First-principles data

Formula & Symmetry & Theory & Volume [Å³ per atom] \\
\hline
NbW4S9Te & R3m & r2SCAN+D3(BJ) & 18.8 \\
Cu2CdSiTe4 & Aem2 & r2SCAN & 28.3 \\